Simulation summary

At the HSE06 level, perovskite ZnKF$_3$ (Pm$\bar{3}$m) shows a computed E$_g$ of 6.26 eV.
According to SOGGA, Ga$_3$RuCa$_2$ (R$\bar{3}$m) has a computed E$_g$ of 0.00 eV.